First-principles data

Task: estimate the optB86b-vdW on r²SCAN geometries result for Nb migration by the vacancy mechanism in RuSi in Pm-3m (on Ru's site, paired with a vacancy of Ru) (remark: not checked against measurements; an upper bound; activation energies built on it missed their lab check).
Answer: migration barrier (in all three dimensions) 3.17 eV and top of the highest hop in which the guest moves (above the lowest guest-vacancy pair) 2.24 eV

Q: What does r²SCAN+rVV10//rev-vdW-DF2 give for the elementary step AlH(CH3)2* → AlH(CH3)* + CH3* on the Al/Sc termination of Al3Sc(111) in the presence of 10.3 preadsorbed Sc atoms/nm² (1.16 nm² of surface per periodic cell) (remark: this method puts whole depositions too far uphill; the program warned about an electronic state; it may split as it lands; may include the slab's own magnetism; an adsorbed state may be short-lived)?
A: The reaction energy (each species adsorbed separately) is -0.18 eV.

Q: What does r²SCAN give for an O atom (bonded to 2 Ga and 1 Zn; to 3 Ga and 1 Zn without the defect; 1.94 Å from the defect) at an O vacancy (charge +2; the missing O was bonded to 2 Ga and 1 Zn; nearest metals Zn at 1.7 Å, Ga at 2.2 Å, Ga at 2.6 Å, Ga at 3.1 Å and Zn at 3.1 Å) in amorphous Ga-Zn oxide (Ga:Zn = 2:1) (remark: such values missed their lab check; a learned potential made the glass; includes a lasting rearrangement of the glass)?
A: The quadrupole coupling C_Q of ¹⁷O is 4.51 MHz and the field-gradient asymmetry η is 0.72.

Q: What does PBEsol (partly with r²SCAN force constants) + T-matrix and Boltzmann transport give for a N-for-O substitution in α-gallia (charge state +5, off-site N (interstitial–vacancy-like), free-carrier scattering neglected, defect concentration 1×10²⁰ cm⁻³, directionally averaged) (remark: the same calculation in r2SCAN missed its lab check on dopants that give free carriers; the defect's scattering is probably a little low)?
A: The lattice thermal conductivity at 200 K is 13.6 W/(m K), the lattice thermal conductivity at 400 K is 7.73 W/(m K) and the lattice thermal conductivity at 600 K is 5.63 W/(m K).

Task: estimate the PBEsol on HSE06 geometries result for the complex formed by a Hf-for-Si substitution and a S-for-O substitution in α-quartz silicon dioxide (charge +1, spin 1/2, about C1 symmetry, nucleus: O with 2 Si at 1.60 to 1.62 Å, 3.05 Å from the atom with the most spin, the higher in isotropic coupling's size of 2 such).
Answer: isotropic ¹⁷O hyperfine coupling a -1.78 MHz, axial ¹⁷O hyperfine coupling b (A∥ = a + 2b) -3.12 MHz, quadrupole coupling eQVzz/h of ¹⁷O -4.71 MHz and net spin on the atom (in its Voronoi cell) 0.019 electrons

Q: What does HSE06 give for a Pd-for-Sc substitution in Al7N8Sc in Cm (ordered alloy, elemental reference states for all atomic chemical potentials) (remark: a hybrid suits this metal reservoir poorly; not checked against measurements)?
A: The formation energy with Fermi level in mid gap is 7.17 eV, the most stable charge with Fermi level in mid gap is 0.00 e, the formation energy with Fermi level at valence band top (charge +2) is 5.24 eV, the formation energy with Fermi level at valence band top (charge +1) is 5.79 eV, the formation energy with Fermi level at valence band top (charge 0) is 7.17 eV and the formation energy with Fermi level at valence band top (charge -1) is 9.90 eV.

Task: estimate the PBEsol on HSE06 geometries result for the complex formed by a Ca-for-Zr substitution and a Cl-for-O substitution in baddeleyite (zirconium oxide) (charge -2, spin 1/2, on the O site with 3 Zr at a mean 2.09 Å, about C1 symmetry, nucleus: Zr with 6 O at 2.05 to 2.29 Å and 1 Cl at 2.47 Å, with the most spin).
Answer: net spin on the atom (in its Voronoi cell) 0.306 electrons

Task: estimate the rev-vdW-DF2 result for the reaction Si2H6* → SiH3SiH2* + H* on Co/Si-terminated CoSi(100) precovered with 1.9 (EtCp) per nm² (1.56 nm² cell) (remark: this method missed its lab check on clean surfaces' barriers; it may split as it lands).
Answer: activation barrier from the adsorbed reactant 0.26 eV